Simulation summary

Formula	Functional	Remark	Transition-state energy relative to the adsorbed reactant [eV]	Transition-state energy referenced to the vapor-phase reactant [eV]
surface reaction SiCl4_ads → SiCl3_ads + Cl_ads on single-crystal Ru(0001)	optB88-vdW//rev-vdW-DF2	the same calculation in rev-vdW-DF2 missed its lab check	0.32	-0.32
reaction Al(N(CH3)2)(CH3)2* → Al(CH3)2* + N(CH3)2* on Mo(321)	rev-vdW-DF2	this method missed its lab check	0.10	-2.92